compound	space group	functional	largest paramagnetic-state d-shell local moment at long times [μB]	largest instantaneous d-electron local moment [μB]	m*/m$_{band}$
AlCrNi2C	P4/mmm	PBEsol+DMFT	0.910	2.080	2.089